| formula | theory | remark | log10 of an upper bound on the rate constant in cm³ molecule⁻¹ s⁻¹ (100 °C, high-pressure limit) | log10 of an upper bound on the rate constant in cm³ molecule⁻¹ s⁻¹ (200 °C, high-pressure limit) | log10 of an upper bound on the rate constant in cm³ molecule⁻¹ s⁻¹ (300 °C, high-pressure limit) | log10 of an upper bound on the rate constant in cm³ molecule⁻¹ s⁻¹ (400 °C, high-pressure limit) |
|---|---|---|---|---|---|---|
| reaction of HfHF3 with H2 to form HfH2F2 and HF in the gas phase | collision-limit rate theory on CCSD(T)//ωB97X-D3(BJ) | the same calculation in ωB97M-V missed its lab check on rates; no saddle was found, and the real rate may be far lower | -38.8 | -32.3 | -28.0 | -25.1 |
| gas-phase insertion pathway from Al(CH3)2Cl + GeH2 to Al(GeH2Cl)(CH3)2 | collision theory for hard spheres 5 Å across | not checked against measurements; no saddle was found, and the real rate may be far lower; may be far slower at low pressure | -9.5 | -9.4 | -9.4 | -9.3 |
| reaction of Ta(CH3O)2F3 with CH3OH to form Ta(CH3O)3F2 and HF in the gas phase | collision-limit rate theory on ωB97M-V//ωB97X-D3(BJ) | this method missed its lab check on rates; no saddle was found, and the real rate may be far lower | -14.4 | -13.6 | -13.0 | -12.6 |
| reaction of NiCl2 with CH3CH2OH to form Ni(CH3CH2O)Cl and HCl in the gas phase | collision-limit rate theory on CCSD(T)//ωB97X-D3(BJ) | the same calculation in ωB97M-V missed its lab check on rates; no saddle was found, and the real rate may be far lower; a large T1 diagnostic | -16.2 | -14.7 | -13.8 | -13.1 |
| the gas-phase ligand exchange Hf(CH3)2I2 + Al(CH3)3 → Hf(CH3)3I + Al(CH3)2I | collision-limit rate theory on ωB97M-V//ωB97X-D3(BJ) | not checked against measurements; no saddle was found, and the real rate may be far lower | -12.7 | -11.8 | -11.3 | -10.9 |
| gas-phase ligand-exchange reaction Ta(CH3O)5 + Al(CH3)3 → Ta(CH3O)4(CH3) + Al(CH3O)(CH3)2 | collision-limit rate theory on PBE0-D3(BJ)//ωB97X-D3(BJ) | not checked against measurements; no saddle was found, and the real rate may be far lower; the pair may be trapped as a complex | -9.7 | -9.6 | -9.6 | -9.5 |
| the gas-phase insertion Al(CH3)2Cl + SiHCl → Al(SiHCl2)(CH3)2 | collision theory for hard spheres 5 Å across | not checked against measurements; no saddle was found, and the real rate may be far lower; may be far slower at low pressure | -9.4 | -9.4 | -9.4 | -9.3 |
| gas-phase NiCl2 + CH3CH(CH3)OH ⟶ Ni(CH3CH(CH3)O)Cl + HCl | collision-limit rate theory on PW6B95-D3(BJ)//ωB97X-D3(BJ) | the same calculation in ωB97M-V missed its lab check on rates; no saddle was found, and the real rate may be far lower | -16.3 | -14.8 | -13.9 | -13.2 |
| gas-phase ligand-exchange reaction WH3Cl3 + AlH3 → WH4Cl2 + AlH2Cl | collision theory for hard spheres 5 Å across | not checked against measurements; no saddle was found, and the real rate may be far lower; the pair may be trapped as a complex | -9.4 | -9.3 | -9.3 | -9.2 |